Formula, Space group, Functional, Result
C3H9SBr, No. 11, r2SCAN+rVV10, energy separation between the two highest valence bands 0.00 eV
C14H13CoNO7, No. 2, r2SCAN+rVV10, elastic constant C45 0.8 GPa; elastic constant C46 -0.8 GPa; elastic constant C56 -3.7 GPa